When MgZnO2 (Pmc21) with 6.25% of the O sites occupied by H (2.6×10²¹ cm⁻³) (ordered alloy, periodic array of neutral dopants, site beside 2 Mg and 2 Zn, at the undoped r2SCAN lattice, site symmetry m, no spin-orbit coupling) is calculated with LAK on r²SCAN geometries (remark: the same calculation in HSE06 missed its lab check; another form is close in energy, and other methods may prefer it), the rigid-band optical effective mass of the undoped host along the a axis at the same electron density is 0.587 mₑ, the electron optical effective mass along b from the rigid bands of the pristine host at equal carrier density is 0.606 mₑ and the m*_opt ∥ c (undoped host, rigid bands, same n) is 0.596 mₑ. When MgZnO2 (Pmc21) with Ga on 6.25% of the Mg sites (1.3×10²¹ cm⁻³) (ordered alloy, periodic array of neutral dopants, at the undoped r2SCAN lattice, no spin-orbit coupling) is calculated with r2SCAN (remark: the same calculation in HSE06 missed its lab check), the rigid-band optical effective mass of the undoped host along the a axis at the same electron density is 0.496 mₑ, the electron optical effective mass along b from the rigid bands of the pristine host at equal carrier density is 0.516 mₑ and the m*_opt ∥ c (undoped host, rigid bands, same n) is 0.505 mₑ.